{"formula": "orthorhombic intermetallic Ta3Ru2Rh2Co5", "sg": "Pmm2", "case": "+1.5% biaxial strain in the (001) plane", "xc": "DFT-PBE", "theoretical energy gap [eV]": 0.00}
{"formula": "rhombohedral tin germanide SnGe3", "sg": "R3m", "case": "+1% biaxial strain in the (0001) plane, other dimensions held", "xc": "LAK", "theoretical energy gap [eV]": 0.00}
{"formula": "Ca3LaGe8", "sg": "P-4m2", "case": "+1% biaxial strain in the (100) plane, other dimensions held", "xc": "PW91", "theoretical energy gap [eV]": 0.00}
{"formula": "cubic manganese mercury telluride Mn3HgTe4", "sg": "P-43m", "case": "at 2 GPa", "xc": "DFT-PBEsol", "theoretical energy gap [eV]": 0.00}
{"formula": "monoclinic SnSi5Ge6", "sg": "Cm", "case": "-0.5% uniaxial strain along [010]", "xc": "DFT-PBEsol", "theoretical energy gap [eV]": 0.23}
{"formula": "rhombohedral scandium gallium zinc oxide ScGaZnO4", "sg": "R3m", "xc": "DFT-PBE", "theoretical energy gap [eV]": 2.56}
{"formula": "monoclinic Ta2WCN2", "sg": "Pm", "xc": "WC", "theoretical energy gap [eV]": 0.00}
{"formula": "monoclinic indium gallium nitride InGa2N3", "sg": "Cm", "case": "-2% uniaxial strain along [010]", "xc": "PW91", "theoretical energy gap [eV]": 0.45}
{"formula": "cubic perovskite SrNbO3", "case": "+2.4% biaxial strain in the (001) plane, other dimensions held", "xc": "AM05", "theoretical energy gap [eV]": 0.00}
{"formula": "Mg2HfTiO6", "sg": "Fm-3m", "xc": "DFT-PBE", "theoretical energy gap [eV]": 1.19}
{"formula": "cubic Al3BAs4", "sg": "P-43m", "xc": "DFT-PBE", "theoretical energy gap [eV]": 0.53}
{"formula": "tetragonal indium gallium aluminum nitride InGaAl2N4", "sg": "P-42m", "xc": "DFT-HSE06", "theoretical energy gap [eV]": 2.97}